Simulation summary

DFT (r2SCAN) predicts that an O atom (bonded to 3 In; 3.37 Å from the defect) at interstitial H (charge +1; as a hydroxyl; nearest metals Ga at 2.5 Å, Ga at 2.6 Å, In at 2.6 Å, In at 2.7 Å and In at 2.7 Å) in amorphous InGaZnO4 cooled from the melt at 3 K/ps (remark: not checked against measurements; a learned potential made the glass; without the cell's charged background, about 0.2 eV higher per unit of positive charge; with the core hole its sign may differ) has an initial-state contribution to the O 1s binding energy shift from the average over O atoms in the defect-free film of -0.48 eV and an O 1s BE shift (initial state only, same atom, defective minus pristine) of 0.23 eV.